Relaxed structures from a DFT study of these cases:
- an In dangling bond (backed by two P and one O) with added OH near the interface of HfO2 on In-terminated InP(001)
- an In dangling bond (backed by two P and one O) near the interface of HfO2 on In-terminated InP(001)

They can include metastable forms and reference structures, such as a clean host or a free molecule. Learned potentials proposed many of the starting structures, and made any amorphous part.

A periodic cell (H2Hf40In48O92P40), relaxed in r2SCAN:
222
Lattice="11.8136 0 0 0 11.8136 0 -0.8021 0.7051 27.9106" pbc="T T T"
O 1.307 1.606 0.244
In 9.143 5.562 0.166
In 11.721 8.796 0.236
In 5.253 9.248 0.227
In 8.586 0.114 0.305
In 11.56 3.143 0.792
In 2.717 0.135 1.14
P 7.166 4.468 1.493
P 4.022 7.531 1.647
P 10.057 7.472 1.629
P 1.358 4.838 1.687
P 7.033 10.456 1.728
P 4.328 1.896 1.852
P 9.99 1.549 1.972
P 1.062 10.328 1.99
In 5.662 6.029 2.983
In 2.662 3.308 3.245
In 11.573 6.071 3.222
In 8.53 8.943 3.157
In 5.676 0.19 3.275
In 8.475 3.111 3.275
In 2.67 8.896 3.345
In 11.482 0.115 3.426
P 7.056 7.469 4.618
P 1.242 1.675 4.69
P 10.022 4.601 4.678
P 4.222 4.693 4.686
P 9.967 10.394 4.739
P 4.147 10.498 4.704
P 7.087 1.636 4.806
P 1.153 7.507 4.809
In 2.664 0.17 6.194
In 11.509 3.107 6.16
In 5.589 3.158 6.201
In 2.701 6.068 6.221
In 8.539 6.05 6.173
In 5.626 8.982 6.152
In 11.492 9.008 6.245
In 8.57 11.93 6.228
P 1.168 4.595 7.637
P 10.066 1.602 7.671
P 4.116 1.674 7.662
P 7.07 4.6 7.7
P 10.006 7.518 7.671
P 4.141 7.566 7.698
P 7.097 10.437 7.666
P 1.165 10.518 7.678
In 2.624 3.147 9.137
In 8.568 3.086 9.127
In 11.514 6.07 9.137
In 5.616 11.971 9.062
In 5.59 6.076 9.2
In 2.623 9.028 9.166
In 8.573 8.984 9.187
In 11.514 11.955 9.218
P 7.084 1.583 10.578
P 1.167 1.698 10.638
P 10.04 4.577 10.58
P 1.129 7.56 10.649
P 4.138 10.546 10.554
P 4.027 4.646 10.664
P 7.098 7.526 10.67
P 10.083 10.401 10.697
In 5.538 3.069 11.968
In 5.596 9.079 12.035
In 2.692 12.035 12.028
In -0.244 3.245 12.126
In 8.586 5.995 12.116
In 8.545 11.885 12.069
In 2.525 6.118 12.225
In -0.324 8.901 12.315
P 10.008 1.678 13.418
P 6.994 4.503 13.441
P 4.108 7.704 13.545
P 1.324 10.53 13.509
P 4.162 1.641 13.603
P 7.033 10.489 13.594
P 9.993 7.324 13.742
P 0.958 4.769 13.777
In 11.375 11.87 14.693
In 8.33 2.89 14.848
In 2.834 3.435 14.76
In 5.624 6.122 14.794
In 8.413 8.884 15.001
In 2.978 9.382 15.099
In 5.767 12.112 15.108
O 10.193 10.192 15.167
O 3.991 5.075 15.608
In 11.016 6.012 15.795
O 7.237 1.495 15.94
O 9.497 4.318 15.882
O 7.095 7.164 15.88
O 4.465 10.627 16.042
H 2.109 8.912 16.503
O -0.404 7.95 16.74
O 2.51 3.091 16.811
O -0.179 11.838 16.755
O 0.958 5.663 17.136
O 8.616 9.055 17.149
Hf 10.72 9.878 17.052
Hf 3.135 5.132 17.448
O 5.063 1.174 17.597
O 6.992 3.631 17.703
Hf 8.926 4.095 17.784
O 6.817 11.258 17.788
O 9.107 2.057 17.915
O 10.26 5.766 17.915
O 3 7.136 17.86
Hf 7.179 7.411 17.865
O -0.048 2.838 17.954
Hf 4.837 10.871 17.982
Hf 7.103 1.532 18.167
Hf 3.394 2.03 18.248
Hf 0.981 7.568 18.232
O 5.81 8.819 18.251
O 0.602 9.564 18.339
O 9.75 11.151 18.305
Hf 10.93 1.092 18.379
O 4.394 3.87 18.363
O 5.46 6.324 18.37
O 2.932 11.8 18.431
Hf 0.069 4.562 18.805
O 7.843 5.615 18.925
Hf 8.104 10.185 19.02
O 2.039 4.865 19.216
Hf 5.988 4.575 19.444
Hf 4.246 7.693 19.436
O 8.499 7.99 19.386
O 9.92 4.162 19.603
O 3.986 9.795 19.55
O 0.458 11.914 19.61
Hf 1.879 10.451 19.689
O 6.292 2.598 19.861
O -0.214 6.874 19.876
O 7.719 12.285 19.911
Hf 9.52 6.348 19.994
O 2.141 8.2 19.96
O 3.066 2.493 20.16
O 10.394 1.509 20.51
O 4.132 5.649 20.518
O 6.794 9.808 20.597
O 9.494 10.142 20.584
O 4.989 12.13 20.66
O 0.303 4.075 20.797
Hf 2.308 4.317 21.177
Hf 10.947 11.478 21.24
O 0.534 9.908 21.345
Hf 6.757 1.401 21.426
O 4.846 8.028 21.402
Hf 10.229 3.299 21.474
O 6.487 5.044 21.47
Hf 5.003 10.254 21.482
O 2.831 11.092 21.52
O 9.313 5.254 21.718
Hf 0.976 7.812 21.72
Hf 3.358 1.264 21.758
O 8.231 2.776 22.034
Hf 8.202 9.901 22.111
O 1.966 2.693 22.328
Hf 4.998 6.17 22.332
O 1.801 6.001 22.369
O 4.978 2.096 22.538
O 8.188 7.98 22.501
O 6.674 11.362 22.569
O 0.434 12.286 22.602
O 9.717 11.16 22.828
O -0.487 7.744 22.945
O 2.277 8.777 22.989
O 3.878 4.559 23.071
Hf 7.853 4.682 23.122
O -0.635 3.393 23.271
Hf 1.595 10.698 23.278
O 4.645 10.204 23.47
O 2.73 0.781 23.776
O 6.515 6.113 23.846
Hf 0.741 2.06 23.921
O 4.026 6.834 24.129
O 6.484 3.377 24.231
O 8.047 9.855 24.232
O 9.094 5.987 24.31
O -0.089 10.048 24.348
Hf 4.55 3.029 24.382
Hf 2.21 5.694 24.404
Hf 8.038 7.773 24.493
O 8.92 3.502 24.57
O 2.127 3.607 24.692
Hf 6.316 10.93 24.731
O 8.018 12.265 24.726
O 10.878 0.888 24.764
O 0.173 5.909 24.81
O 6.012 8.486 24.837
Hf 3.73 8.849 24.786
Hf 9.818 10.835 24.826
Hf -0.138 8.066 24.908
O 5.258 0.943 24.984
O 2.415 10.389 25.127
Hf 10.418 4.692 25.169
O 1.952 7.616 25.276
Hf 7.709 2.206 25.438
O 9.782 8.588 25.425
Hf 5.49 6.575 25.708
Hf 3.394 12.099 25.777
O 1.406 1.225 25.939
O -0.148 3.227 25.915
O 4.924 4.644 25.925
O 4.745 10.422 26.088
O 3.673 2.403 26.384
O 7.345 6.855 26.398
Hf -0.671 1.205 26.66
Hf 1.808 3.272 26.679
O 2.216 5.226 26.704
O 4.163 7.785 26.67
O 7.477 10.93 26.721
O 9.24 1.831 26.861
O 10.514 11.104 26.86
O 9.804 5.02 27.148
O 0.223 8.189 27.071
O 6.647 2.298 27.195
H 7.29 10.168 27.282
In 2.042 7.181 27.481
In 5.07 3.51 27.772
O 3.143 11.6 27.761

A periodic cell (H2Hf40In48O92P40), relaxed in r2SCAN:
222
Lattice="11.8136 0 0 0 11.8136 0 -0.8021 0.7051 27.9106" pbc="T T T"
H 8.674 9.387 0.039
In 11.407 8.837 0.133
O 1.337 1.615 0.234
In 9.13 5.55 0.181
In 5.247 9.173 0.175
In 8.747 0.125 0.495
In 11.543 3.112 0.759
In 2.693 0.066 1.127
P 7.146 4.462 1.508
P 3.977 7.517 1.634
P 1.327 4.806 1.701
P 10.032 7.385 1.717
P 6.98 10.455 1.689
P 4.295 1.854 1.828
P 0.977 10.291 1.931
P 10.032 1.602 2.1
In 5.615 6.021 2.985
In 8.475 8.929 3.137
In 2.659 3.269 3.236
In 5.628 0.152 3.26
In 8.434 3.13 3.321
In 11.556 6.024 3.266
In 2.596 8.892 3.308
In 11.521 11.883 3.462
P 7.014 7.46 4.622
P 1.239 1.67 4.717
P 9.998 4.584 4.73
P 4.197 4.669 4.687
P 9.935 10.373 4.729
P 4.095 10.472 4.693
P 7.045 1.604 4.798
P 1.134 7.49 4.819
In 5.585 8.973 6.147
In 2.655 0.156 6.207
In 5.568 3.137 6.203
In 11.491 3.083 6.185
In 2.685 6.055 6.224
In 8.508 6.057 6.186
In 11.461 8.994 6.241
In 8.549 11.914 6.219
P 1.152 4.585 7.647
P 10.04 1.579 7.681
P 4.102 1.662 7.677
P 7.048 4.587 7.702
P 9.984 7.514 7.685
P 4.121 7.552 7.706
P 7.07 10.425 7.661
P 1.142 10.504 7.677
In 2.61 3.14 9.145
In 8.552 3.079 9.127
In 11.498 6.063 9.141
In 5.606 11.962 9.069
In 5.574 6.066 9.203
In 2.603 9.019 9.166
In 8.549 8.984 9.189
In 11.499 11.941 9.221
P 7.072 1.579 10.586
P 1.151 1.69 10.642
P 10.026 4.569 10.584
P 4.122 10.537 10.556
P 4.014 4.64 10.672
P 7.082 7.518 10.673
P 1.115 7.553 10.655
P 10.068 10.394 10.703
In 5.53 3.068 11.973
In 5.582 9.073 12.035
In 2.68 12.029 12.028
In -0.254 3.241 12.128
In 8.576 5.994 12.118
In 8.542 11.888 12.071
In 2.515 6.117 12.23
In -0.336 8.897 12.316
P 10 1.679 13.428
P 6.985 4.505 13.449
P 1.312 10.527 13.512
P 4.15 1.641 13.604
P 4.098 7.703 13.556
P 7.03 10.483 13.588
P 9.983 7.322 13.746
P 0.948 4.767 13.781
In 11.37 11.873 14.698
In 2.828 3.439 14.76
In 5.623 6.127 14.804
In 8.329 2.903 14.857
In 8.407 8.885 15.003
In 2.97 9.387 15.101
In 5.772 12.115 15.084
O 10.185 10.196 15.173
O 3.985 5.079 15.611
In 11.013 6.018 15.798
O 7.229 1.501 15.939
O 9.498 4.328 15.895
O 7.093 7.173 15.891
O 4.47 10.639 16.031
H 2.129 8.962 16.537
O -0.399 7.956 16.74
O 2.502 3.102 16.816
O -0.189 11.845 16.762
O 0.949 5.665 17.142
Hf 10.712 9.881 17.056
O 8.614 9.061 17.158
Hf 3.125 5.137 17.445
O 5.057 1.185 17.606
O 6.989 3.652 17.694
Hf 8.92 4.113 17.796
O 6.814 11.266 17.787
O 9.106 2.074 17.917
O 10.254 5.782 17.93
O 2.993 7.144 17.854
Hf 7.185 7.424 17.876
O -0.04 2.843 17.977
Hf 4.832 10.886 17.966
Hf 7.099 1.547 18.151
Hf 0.974 7.57 18.243
Hf 3.385 2.039 18.251
O 5.818 8.831 18.269
O 0.586 9.565 18.35
O 9.743 11.158 18.309
Hf 10.923 1.101 18.386
O 4.385 3.883 18.369
O 5.46 6.336 18.366
O 2.923 11.808 18.425
Hf 0.066 4.574 18.817
O 7.837 5.63 18.948
Hf 8.103 10.205 19.025
O 2.034 4.904 19.229
Hf 4.241 7.694 19.43
O 8.5 8.008 19.404
Hf 5.977 4.597 19.457
O 3.981 9.802 19.539
O 9.919 4.175 19.618
O 0.446 11.92 19.616
Hf 1.866 10.46 19.684
O 6.301 2.622 19.848
O -0.222 6.883 19.893
O 7.719 12.302 19.899
Hf 9.513 6.359 20.02
O 2.139 8.205 19.964
O 3.058 2.506 20.16
O 10.397 1.526 20.523
O 4.152 5.655 20.522
O 6.803 9.834 20.622
O 9.505 10.167 20.604
O 4.995 12.145 20.656
O 0.309 4.085 20.805
Hf 2.317 4.347 21.187
Hf 10.959 11.507 21.265
Hf 6.764 1.436 21.406
O 4.844 8.038 21.393
O 0.544 9.922 21.353
Hf 4.98 10.256 21.433
Hf 10.24 3.321 21.488
O 6.491 5.041 21.495
O 2.833 11.111 21.499
O 9.304 5.253 21.74
Hf 0.968 7.818 21.734
Hf 3.377 1.287 21.761
O 8.238 2.773 22.062
Hf 8.22 9.922 22.118
O 1.989 2.723 22.337
Hf 5.012 6.18 22.349
O 1.818 6.013 22.388
O 5.002 2.135 22.522
O 8.225 8.002 22.505
O 6.701 11.42 22.581
O 0.455 12.312 22.608
O 9.68 11.244 22.845
O -0.491 7.737 22.955
O 2.264 8.768 23.024
O 3.917 4.575 23.078
Hf 7.856 4.661 23.167
O -0.612 3.45 23.28
Hf 1.629 10.718 23.271
O 4.606 10.218 23.414
O 2.753 0.792 23.758
Hf 0.766 2.101 23.916
O 6.522 6.113 23.865
O 4.024 6.847 24.159
O 6.531 3.342 24.311
O 9.09 5.985 24.324
O 8.049 9.882 24.255
O -0.066 10.063 24.274
Hf 4.588 3.045 24.394
Hf 2.217 5.719 24.447
Hf 8.056 7.792 24.492
O 8.948 3.475 24.614
Hf 6.255 10.912 24.589
O 10.846 0.981 24.721
O 2.177 3.64 24.706
O 0.188 5.95 24.825
O 6.017 8.514 24.758
Hf 3.731 8.851 24.803
Hf 9.872 10.863 24.827
O 5.248 0.958 24.933
Hf -0.107 8.102 24.921
O 2.452 10.412 25.131
O 7.95 12.101 25.145
Hf 10.436 4.702 25.166
O 1.965 7.65 25.37
O 9.8 8.636 25.406
Hf 7.76 2.18 25.561
Hf 5.505 6.603 25.728
Hf 3.423 12.125 25.776
O 1.446 1.272 25.896
O -0.089 3.279 25.911
O 4.957 4.671 25.963
O 4.846 10.482 26.069
O 3.718 2.415 26.391
O 7.359 6.919 26.408
Hf -0.595 1.234 26.624
Hf 1.85 3.295 26.699
O 2.217 5.257 26.718
O 4.252 7.89 26.674
O 10.88 11.11 26.687
O 9.328 1.86 26.956
O 9.787 5.011 27.142
O 0.069 8.183 27.085
O 6.71 2.268 27.281
In 1.837 7.159 27.581
O 8.6 10.665 27.678
O 3.152 11.57 27.735
In 5.106 3.494 27.8

A periodic cell (H2Hf40In48O92P40), relaxed in HSE06:
222
Lattice="11.8136 0 0 0 11.8136 0 -0.8021 0.7051 27.9106" pbc="T T T"
O 1.308 1.613 0.244
In 9.124 5.577 0.187
In 11.741 8.811 0.247
In 8.571 0.138 0.326
In 5.248 9.309 0.26
In 11.564 3.154 0.818
In 2.714 0.158 1.157
P 7.168 4.464 1.519
P 4.037 7.545 1.637
P 10.075 7.478 1.64
P 1.367 4.833 1.711
P 7.042 10.472 1.759
P 4.338 1.897 1.876
P 9.996 1.555 1.984
P 1.072 10.339 2.006
In 5.665 6.038 2.988
In 11.579 6.071 3.233
In 8.543 8.941 3.164
In 5.679 0.196 3.3
In 8.485 3.115 3.289
In 2.669 3.307 3.264
In 2.682 8.897 3.342
In 11.483 0.117 3.436
P 7.063 7.472 4.62
P 1.245 1.672 4.699
P 10.032 4.603 4.688
P 4.229 4.698 4.692
P 9.972 10.396 4.747
P 4.151 10.496 4.71
P 7.097 1.641 4.816
P 1.165 7.511 4.807
In 2.668 0.167 6.196
In 11.516 3.107 6.164
In 5.596 3.161 6.203
In 2.706 6.071 6.221
In 8.544 6.052 6.172
In 5.632 8.982 6.153
In 11.502 9.006 6.241
In 8.576 11.93 6.233
P 1.174 4.596 7.635
P 10.072 1.602 7.67
P 4.122 1.673 7.655
P 7.08 4.601 7.696
P 10.016 7.517 7.664
P 4.148 7.566 7.694
P 7.101 10.436 7.665
P 1.172 10.514 7.675
In 2.63 3.145 9.127
In 8.576 3.087 9.121
In 11.516 6.066 9.131
In 5.617 11.97 9.056
In 5.598 6.075 9.188
In 2.63 9.026 9.16
In 8.581 8.982 9.175
In 11.52 11.952 9.207
P 4.141 10.545 10.546
P 7.089 1.583 10.563
P 1.17 1.695 10.623
P 4.035 4.646 10.644
P 10.048 4.572 10.577
P 1.133 7.557 10.637
P 7.11 7.52 10.654
P 10.092 10.396 10.682
In 5.544 3.072 11.945
In 5.604 9.071 12.01
In 8.553 11.884 12.042
In 2.689 12.034 12.013
In -0.238 3.234 12.117
In 8.59 5.991 12.107
In 2.529 6.112 12.202
In -0.318 8.894 12.299
P 10.006 1.667 13.404
P 6.993 4.502 13.423
P 4.113 7.701 13.513
P 1.319 10.533 13.493
P 4.167 1.646 13.57
P 7.049 10.476 13.562
P 9.994 7.321 13.734
P 0.974 4.759 13.754
In 2.85 3.435 14.747
In 11.359 11.854 14.684
In 8.321 2.879 14.828
In 5.619 6.12 14.772
In 8.413 8.88 14.994
In 5.777 12.104 15.047
In 2.993 9.392 15.06
O 10.19 10.177 15.161
O 3.993 5.079 15.599
In 11.005 6.014 15.79
O 7.2 1.506 15.916
O 9.475 4.303 15.866
O 7.066 7.163 15.873
O 4.47 10.653 16.005
H 2.156 8.904 16.475
O -0.41 7.944 16.738
O -0.214 11.838 16.74
O 2.518 3.084 16.792
Hf 10.713 9.874 17.049
O 0.946 5.658 17.125
O 8.601 9.054 17.135
Hf 3.109 5.122 17.43
O 5.052 1.169 17.627
O 6.983 3.623 17.718
Hf 8.916 4.085 17.77
O 6.803 11.258 17.792
O 9.088 2.047 17.904
O -0.066 2.827 17.95
O 10.256 5.746 17.89
O 2.988 7.12 17.865
Hf 7.165 7.422 17.856
Hf 4.825 10.87 17.954
Hf 7.081 1.53 18.168
Hf 0.971 7.565 18.227
O 5.789 8.827 18.234
Hf 3.386 2.033 18.252
O 0.612 9.561 18.315
O 9.743 11.134 18.307
Hf 10.906 1.086 18.376
O 4.381 3.882 18.358
O 5.467 6.344 18.412
O 2.923 11.802 18.423
Hf 0.059 4.553 18.794
O 7.843 5.616 18.897
Hf 8.088 10.191 19.03
O 2.027 4.842 19.2
Hf 5.981 4.574 19.441
Hf 4.233 7.702 19.436
O 8.49 7.988 19.375
O 3.979 9.804 19.545
O 9.911 4.164 19.59
O 0.433 11.9 19.603
Hf 1.869 10.456 19.683
O 6.278 2.598 19.868
O -0.227 6.864 19.853
O 7.696 12.289 19.91
Hf 9.509 6.337 19.972
O 2.126 8.207 19.952
O 3.058 2.486 20.164
O 10.384 1.505 20.508
O 4.106 5.638 20.536
O 6.782 9.808 20.607
O 9.467 10.153 20.595
O 4.98 12.138 20.701
O 0.291 4.075 20.783
Hf 2.294 4.316 21.167
Hf 10.935 11.476 21.24
O 0.529 9.91 21.341
Hf 6.739 1.405 21.431
O 4.831 8.025 21.394
Hf 10.218 3.302 21.466
O 6.477 5.055 21.468
Hf 4.992 10.254 21.489
O 2.821 11.098 21.518
O 9.3 5.257 21.703
Hf 0.984 7.819 21.727
Hf 3.353 1.27 21.773
O 8.221 2.787 22.039
Hf 8.187 9.91 22.13
O 1.962 2.7 22.33
Hf 4.985 6.168 22.334
O 1.797 5.998 22.368
O 8.167 7.997 22.529
O 4.969 2.111 22.555
O 6.667 11.364 22.581
O 0.421 12.284 22.599
O 9.712 11.148 22.836
O -0.468 7.75 22.956
O 2.275 8.784 22.985
O 3.877 4.565 23.104
Hf 7.847 4.686 23.121
O -0.648 3.377 23.253
Hf 1.586 10.7 23.275
O 4.651 10.192 23.48
O 2.706 0.775 23.774
O 6.504 6.11 23.85
Hf 0.726 2.064 23.911
O 4.018 6.838 24.132
O 6.492 3.373 24.251
O 9.079 5.99 24.316
O 8.034 9.865 24.258
Hf 4.559 3.04 24.401
Hf 2.198 5.699 24.403
O -0.092 10.052 24.356
Hf 8.028 7.78 24.511
O 8.923 3.517 24.582
O 2.1 3.615 24.691
Hf 6.303 10.94 24.749
O 8 12.272 24.74
O 10.868 0.887 24.773
O 0.155 5.916 24.827
Hf 3.727 8.848 24.799
Hf 9.82 10.836 24.83
Hf -0.136 8.073 24.916
O 6.004 8.48 24.863
O 5.223 0.94 24.992
O 2.412 10.393 25.121
Hf 10.398 4.713 25.205
O 1.942 7.619 25.267
O 9.781 8.593 25.423
Hf 7.727 2.214 25.454
Hf 5.482 6.57 25.709
Hf 3.37 12.103 25.779
O 1.392 1.24 25.935
O -0.17 3.231 25.919
O 4.928 4.638 25.957
O 4.727 10.422 26.111
O 3.657 2.414 26.393
O 7.336 6.849 26.415
Hf -0.674 1.212 26.663
Hf 1.793 3.283 26.667
O 2.2 5.237 26.704
O 4.141 7.759 26.662
O 7.437 10.965 26.754
O 9.236 1.827 26.884
O 10.517 11.106 26.869
O 0.239 8.205 27.085
O 6.644 2.305 27.203
O 9.793 5.031 27.185
H 7.249 10.209 27.316
In 2.053 7.188 27.473
In 5.07 3.507 27.788
O 3.124 11.625 27.772
